When orthorhombic GdUTe6 (space group #38) is calculated with r2SCAN+rVV10, the minimum Te–Te interatomic distance is 3.08 Å, the closest Gd–Te contact distance is 3.22 Å and the closest U–Te contact distance is 3.22 Å.
When orthorhombic HfRuSn (space group #62) is calculated with r²SCAN, the calculated bandgap is 0.00 eV.